First-principles data

[PBEsol] cubic CaAlF6 (space group Fm-3m, #225), (001) face, d_slab = 4.0 Å: density of states within about 0.2 eV of the Fermi level = 1.651 states/eV per atom
[TASK] hexagonal NbAu2 (space group P6/mmm, #191), (10-10) face, d_slab = 12.0 Å: density of states within about 0.2 eV of the Fermi level = 0.727 states/eV per atom
[LDA] cubic TaV2Ru (space group F-43m, #216), (110) face, d_slab = 6.5 Å: density of states within about 0.2 eV of the Fermi level = 1.251 states/eV per atom
[optB86b-vdW] tetragonal YZrBi (space group I4/mmm, #139), (100) face, d_slab = 8.5 Å: density of states within about 0.2 eV of the Fermi level = 1.442 states/eV per atom
[HISS] orthorhombic hafnium monoboride (HfB) (space group Cmcm, #63), (001) face, d_slab = 6.4 Å: density of states within about 0.2 eV of the Fermi level = 0.345 states/eV per atom
[HSE03] monoclinic PdNiSn4 (space group P2_1/c, #14), (010) face, d_slab = 10.4 Å (remark: doubtful: the cells may differ in a second way, such as a distortion that only some of them made, so their differences needn't come from the stated change): density of states within about 0.2 eV of the Fermi level = 0.306 states/eV per atom
[TM] orthorhombic Pd4Te (space group Fdd2, #43), (010) face, d_slab = 9.9 Å: density of states within about 0.2 eV of the Fermi level = 0.856 states/eV per atom
[HSE06] Mn5Ga6 (space group Immm), (001) surface, 11.8 Å film: density of states within about 0.2 eV of the Fermi level = 0.344 states/eV per atom, spin polarisation near the Fermi level = -27.17 %, largest spin moment on one atom = 4.253 μB
[PBEsol] monoclinic ThPo2Br2 (space group C2/m, #12): density of states within about 0.2 eV of the Fermi level = 0.203 states/eV per atom
[PBEsol] hexagonal La2PdNiSb2 (space group P-6m2, #187): density of states within about 0.2 eV of the Fermi level = 0.590 states/eV per atom
[r2SCAN] tetragonal RuCo4Ni2 (space group I4mm, #107), (100) face, d_slab = 5.0 Å (remark: doubtful: the cells may differ in a second way, such as a distortion that only some of them made, so their differences needn't come from the stated change): density of states within about 0.2 eV of the Fermi level = 0.881 states/eV per atom, spin polarisation near the Fermi level = -56.92 %, largest spin moment on one atom = 2.099 μB
[HISS] WMo8 (space group I4/mmm), (100) surface, 9.4 Å film: density of states within about 0.2 eV of the Fermi level = 0.640 states/eV per atom
[HSE06] monoclinic Fe2Pt2Pd5 (space group C2/m, #12), (010) face, d_slab = 7.6 Å (remark: doubtful: the cells may be in different spin or electronic states, so their differences needn't come from the stated change): density of states within about 0.2 eV of the Fermi level = 0.352 states/eV per atom, spin polarisation near the Fermi level = -38.61 %, largest spin moment on one atom = 3.807 μB
[vdW-DF2] cubic TiMn2Sb (space group Fm-3m, #225), (110) face, d_slab = 6.4 Å (remark: doubtful): density of states within about 0.2 eV of the Fermi level = 0.801 states/eV per atom, spin polarisation near the Fermi level = -34.97 %, largest spin moment on one atom = 2.418 μB
[HSE06] trigonal Nb3V4Sn2 (space group P-3m1, #164): density of states within about 0.2 eV of the Fermi level = 0.806 states/eV per atom
[HSE06] tetragonal AgAl (space group P4/nmm, #129), (100) face, d_slab = 8.6 Å: density of states within about 0.2 eV of the Fermi level = 0.342 states/eV per atom
[HSE06] tetragonal Hf5MnFe4 (space group P4/mmm, #123), (110) face, d_slab = 8.8 Å: density of states within about 0.2 eV of the Fermi level = 0.398 states/eV per atom, spin polarisation near the Fermi level = -0.32 %, largest spin moment on one atom = 3.901 μB
[r2SCAN] orthorhombic molybdenum diarsenide (MoAs2) (space group Cmc2_1, #36), (100) face, d_slab = 9.7 Å: density of states within about 0.2 eV of the Fermi level = 0.677 states/eV per atom
[HSE06] tetragonal FeIr5In4 (space group P4/mmm, #123): density of states within about 0.2 eV of the Fermi level = 0.279 states/eV per atom, spin polarisation near the Fermi level = -15.38 %, largest spin moment on one atom = 3.671 μB
[SOGGA] Ti6WIr5 (space group Cmmm), (010) surface, 12.9 Å film: density of states within about 0.2 eV of the Fermi level = 0.652 states/eV per atom
[r2SCAN] MnP-type nickel monosilicide, (001) face, d_slab = 5.5 Å: density of states within about 0.2 eV of the Fermi level = 0.588 states/eV per atom
[vdW-DF-cx] hexagonal MnCuGa (space group P-62m, #189), (10-10) face, d_slab = 8.1 Å: density of states within about 0.2 eV of the Fermi level = 0.694 states/eV per atom, spin polarisation near the Fermi level = -48.26 %, largest spin moment on one atom = 3.810 μB
[r2SCAN] hexagonal KNa2 (space group P6_3/mmc, #194), (10-10) face, d_slab = 12.7 Å (remark: doubtful): density of states within about 0.2 eV of the Fermi level = 0.519 states/eV per atom
[HSE06] tetragonal La2YNi2B2N3 (space group I4/mmm, #139), (100) face, d_slab = 3.6 Å (remark: doubtful): density of states within about 0.2 eV of the Fermi level = 0.344 states/eV per atom
[LDA] monoclinic Ag6ZnGa5 (space group C2/m, #12), (010) face, d_slab = 4.4 Å (remark: doubtful): density of states within about 0.2 eV of the Fermi level = 0.615 states/eV per atom
[r2SCAN] rhombohedral Sc2InSe (space group R-3m, #166), (11-20) face, d_slab = 3.6 Å: density of states within about 0.2 eV of the Fermi level = 0.910 states/eV per atom
[r²SCAN+rVV10] tetragonal Ni5Cu (space group P4/mmm, #123), (110) face, d_slab = 6.9 Å: density of states within about 0.2 eV of the Fermi level = 1.197 states/eV per atom, spin polarisation near the Fermi level = -70.45 %, largest spin moment on one atom = 0.879 μB
[r2SCAN] Zr3Te, (110) film, thickness ≈ 10 Å, S substituted for the outermost Te: density of states within about 0.2 eV of the Fermi level = 1.137 states/eV per atom
[HSE06] orthorhombic Ni5Al3 (space group Pbam, #55), (100) face, d_slab = 9.9 Å: density of states within about 0.2 eV of the Fermi level = 0.396 states/eV per atom
[BEEF-vdW] hexagonal BaGa (space group P6_3/mmc, #194): density of states within about 0.2 eV of the Fermi level = 1.076 states/eV per atom
[BEEF-vdW] monoclinic Fe2Pt2Ni3 (space group C2/m, #12), (100) face, d_slab = 4.1 Å: density of states within about 0.2 eV of the Fermi level = 1.199 states/eV per atom, spin polarisation near the Fermi level = -72.59 %, largest spin moment on one atom = 3.010 μB
[HSE06] monoclinic Au2Ag3Zn6 (space group C2/m, #12), (100) face, d_slab = 18.7 Å: density of states within about 0.2 eV of the Fermi level = 0.293 states/eV per atom